* rutile SnO2, chromium incorporated on the tin sublattice, charge +1, spin 1/2, about D2h symmetry, nucleus: Sn with 6 O at 2.05 to 2.14 Å, 3.72 Å from the atom with the most spin, mean of 4 alike: HSE (remark: the ground state is unsure; the isotropic part lacks core polarization) ¹¹⁹Sn isotropic hyperfine parameter -59.4 MHz, anisotropic ¹¹⁹Sn hyperfine coupling constant b (A∥ = a + 2b) -3.06 MHz